Calculated properties

LiHgPu2O8 [No. 65]
functional: r2SCAN+U
abs(m_spin) on Pu (SOC): 1.36 μ_B
abs(m_spin) on O (SOC): 0.10 μ_B
total spin moment (SOC included): 2.79 μB per formula unit

La3Ir2In4 [No. 174]
functional: DFT (r2SCAN)
⟨q_Bader⟩(La): 1.40 e
⟨q_Bader⟩(Ir): -1.66 e
⟨q_Bader⟩(In): -0.22 e

Ca3SiN [No. 221]
functional: DFT (r2SCAN)
Si 3p electron count per atom (filled states): 4.0
band center ε_3p − EF of occupied Si states: -0.80 eV
N 2p electron count per atom (filled states): 4.9
band center ε_2p − EF of occupied N states: -1.36 eV

SrAsSe2F [No. 129]
functional: r2SCAN+rVV10 shifted to the HSE06 gap
index of refraction at 589 nm for light polarized perpendicular to the c-axis: 1.20
real part of the refractive index for E ∥ c at 589 nm: 2.83

K2Li2CeSe4 [No. 12]
functional: r2SCAN+rVV10
[10−1] hole mass: 1.6 m₀
hole mass along the b-axis: 2.5 m₀
mh* (21° from c*): 3.5 m₀

Cs2MnVBr6 [No. 225]
functional: hybrid DFT (HSE06)
calculated min. direct gap: 3.07 eV

Sr3Ag2Sb4 [No. 12], 121Sb Mössbauer spectroscopy
functional: r2SCAN+rVV10
mean isomer shift δ with respect to InSb: -0.08 mm/s

La2Ti2O5Se2 [No. 12]
functional: hybrid DFT (HSE06)
calculated bandgap energy: 1.7 eV